{"compound": "an isolated pair of neutral I and Au atoms", "system": "lowest electronic state found, classical scattering by the repulsive part of the potential, by centre-of-mass energy", "method": "scalar-relativistic PBE0", "remark": "not checked against measurements", "momentum-transfer cross section at 100 eV [Å²]": 5.78, "momentum-transfer cross section at 300 eV [Å²]": 3.88, "momentum-transfer cross section at 1000 eV [Å²]": 2.28, "momentum-transfer cross section at 3000 eV [Å²]": 1.27}
{"compound": "IGZO", "space_group": "P2/m", "system": "Se-on-O substitution, ordered cation arrangement, at the O site with 1 Ga and 3 In nearest neighbours, mean distance 2.15 Å, net magnetization 1 μB in charge state +1 and 0 μB in charge state 0, metastable structure in charge state +1", "method": "HSE06 hybrid DFT", "remark": "one charge is never the lowest (negative U)", "ΔQ (+1/0) [amu^½ Å]": 2.96, "largest atom displacement on changing charge state, +1/0 [Å]": 0.24}
{"compound": "bare Cu(111) slab", "system": "N,N-dimethylaniline adsorbed, surface cell area 0.88 nm², p = 10 Pa", "method": "transition-state theory on rev-vdW-DF2//r2SCAN+rVV10", "remark": "this method missed its lab check on desorption", "log10 θ_mol,eq (fractional, non-reactive) at 250 °C": -4.6}
{"compound": "α-alumina", "system": "Pd-on-Al substitution, q = +1, defect density 1×10²⁰ cm⁻³, without phonon-carrier scattering, orientational average", "method": "r2SCAN + T-matrix and Boltzmann transport", "remark": "this method missed its lab check on dopants that give free carriers; the defect's scattering is probably a little low", "κ_L (300 K, boundary MFP 20 nm) [W/mK]": 11.3, "κ_L (300 K, boundary MFP 100 nm) [W/mK]": 17.8, "κ_L (300 K, boundary MFP 1000 nm) [W/mK]": 25.8}
{"compound": "SiOCH model surface of methylated a-SiO₂ (2.8 Si-CH₃/nm², 1.4 OH/nm²)", "system": "reaction O-H* + BCl3 → O-BCl2* + HCl, 1.45 nm² of surface per supercell", "method": "r2SCAN+rVV10", "remark": "this method missed its lab check on barriers; one patch of a glass that a learned potential made; the slab may have a lower form", "activation energy from the adsorbed state [eV]": 0.60, "transition-state level, with the zero of energy at the separated reactants [eV]": 0.14}
{"compound": "bare RuAl(110)", "system": "N atom (bonded to 2 C and Si, and to Ru of the surface; one of 2 alike) of intact adsorbed SiH2(NMe2)2, coverage 1.00 per nm²", "method": "PBEsol ΔSCF on r2SCAN+rVV10 geometries", "remark": "not checked against measurements; at best metastable, as a reacted form is lower", "core-level N 1s binding-energy shift (relative to N bonded to 2 C and Si in gaseous SiH2(NMe2)2, after adding the adsorbate-free surface's work function) [eV]": -0.90}
{"compound": "H_fcc/Ru(0001) at θ_H = 1", "system": "C atom (in C2H3; bonded to H and C, and to 3 Ru of the surface) of reacted C2H2 (turned into C2H3 (with H from the slab, on Ru)), 0.99 nm⁻² coverage", "method": "PBEsol ΔSCF on r2SCAN+rVV10 geometries", "remark": "other products may be lower", "C 1s BE (vs. E_F, one-point calibration to experiment) [eV]": 284.13}
{"compound": "bare Si(100), with buckled dimers (p(2×2)) versus amorphous Si2N2O with 1.7 NH2, 3.4 OH and 3.4 NH per nm²", "system": "initial uptake of methylsilane with no inhibitor, under 10 Pa of precursor", "method": "transition-state theory on rev-vdW-DF2//r2SCAN+rVV10 (no better than guessing on published processes)", "remark": "this method missed its lab check on sticking probabilities; first steps on ideal surfaces, not a film's selectivity; one patch of a glass that a learned potential made; the limits are for a further step that takes 1 s or no time; the slab has a lower form; this approach missed its lab check on selectivity; uptake on bare Si may be too low", "lower limit of log₁₀[r_uptake(bare Si)/r_uptake(Si₂N₂O)] at 600 °C": 5.0, "upper limit of the log10 uptake rate ratio, bare Si vs. Si₂N₂O, at 600 °C": 6.7}
{"compound": "the reaction acac* + O* → CH3C(O)CHC(CH2)O* + OH* on Mo(321)", "system": "acac: acetylacetonate", "method": "rev-vdW-DF2", "remark": "not checked against measurements", "ΔE_r (each adsorbed species calculated separately) [eV]": 0.14}
{"compound": "MoO2Cl2 adsorbed on Si-terminated tetragonal MoSi2(112) precovered with 12.1 O per nm²", "system": "1.24 nm² cell", "method": "rev-vdW-DF2", "remark": "this method missed its lab check on clean surfaces; the surface itself rearranges; an adsorbed state may be short-lived; it may split as it lands; the layer has a lower arrangement that the search missed; may include a further rebuilding of the surface; it binds differently on the clean surface", "shift in adsorption energy vs. the clean surface (positive if weaker) [eV]": 1.59}
{"compound": "zinc-blende gallium antimonide", "system": "O-on-Sb substitution, chemical potentials referenced to the elemental phases", "method": "HSE06 hybrid DFT", "remark": "an unsure finite-size correction; not checked against measurements", "defect formation enthalpy with the Fermi energy at midgap [eV]": -0.14, "most stable charge state with the Fermi level at midgap [e]": -1, "defect formation energy ΔH_D,q (q = +1, E_F = E_V) [eV]": -0.35, "defect formation energy ΔH_D,q (q = -1, E_F = E_V) [eV]": 0.30}
{"compound": "H/Si(111) (1 ML, one H on each top Si)", "system": "O atom (in C5H9O2; bonded to H and C; donating an H bond to O) of reacted acetylacetone (enol) (turned into C5H9O2 (with H from the slab, on Si)), 0.87 nm⁻² coverage", "method": "PBEsol ΔSCF on r2SCAN+rVV10 geometries", "remark": "other products may be lower", "BE(O 1s) relative to E_vac of the surface prior to adsorption (single-line experimental calibration) [eV]": 537.37}
{"compound": "methyl-terminated OSG (SiCOH) with Me/Si ≈ 0.33 (Si₃₀C₁₀O₅₅H₃₀ cell)", "system": "reaction Si-CH3 + H2 → Si-H + CH4 of one molecule with one Si-CH3 bond, for one 1.83 Å Si–C bond selected for low transition-state energy, attacked Si coordinated by 3 O and 1 C, leaving C by 3 H and 1 Si, at 107°, 112° and 113° to the breaking bond", "method": "rev-vdW-DF2 on r2SCAN+rVV10 geometries", "remark": "the same calculation in r2SCAN+rVV10 missed its lab check on reaction energies; the glass is a bond-switching model", "ΔE_rxn (vs. free molecule + empty glass, by-product removed to the gas phase, negative = favourable) [eV]": -0.04}
{"compound": "the gas-phase reaction LuCl3 → LuCl2 + Cl", "method": "a collision-limit estimate on ωB97M(2)//PBE0-D3(BJ)", "remark": "not checked against measurements", "upper-limit estimate of log10(k_∞ / s⁻¹) at T = 200 °C": -37.2, "upper-limit estimate of log10(k_∞ / s⁻¹) at T = 300 °C": -27.7, "upper-limit estimate of log10(k_∞ / s⁻¹) at T = 400 °C": -21.1}
{"compound": "glassy GeS₂", "system": "one He atom", "method": "r2SCAN+rVV10", "remark": "not checked against measurements; a learned potential made the glass; in some cells a lower path may be missing", "activation energy for permeation, from the gas phase to the top of the easiest path through the glass (median of 5 cells) [eV]": 0.26, "permeation activation energy E_P including zero-point energy (highest point of the easiest path across the glass, gas-phase reference, 5-cell median) [eV]": 0.29, "5-cell median of the bottleneck energy on the easiest diffusion path through the glass, relative to the most stable site [eV]": 0.29, "zero-point-corrected migration barrier (maximum along the most favorable pathway through the glass, referenced to the deepest site, median of 5 simulation cells) [eV]": 0.30}
{"compound": "substitutional N at the O site in a-InGaZnO with In:Ga:Zn = 3:1:1", "system": "on O site, pre-defect bond distances to Ga/In/In = 1.83/2.07/2.20 Å", "method": "DD-PBE0", "remark": "a learned potential made the glass; not checked against measurements, and a related check on crystals missed; one site in one model", "reaction energy E_r for occupying the vacant O site from ½N₂ (charge state going from 0 to -1, electron chemical potential at the CBM, negative if downhill) [eV]": 1.20, "reaction energy E_r for occupying the vacant O site from ½N₂ (charge state going from +2 to -1, electron chemical potential at the CBM, negative if downhill) [eV]": 0.38}